Simulation summary

- K₄AuICl₂ (space group P2/m, No. 10): SOGGA theoretical band-gap energy 3.08 eV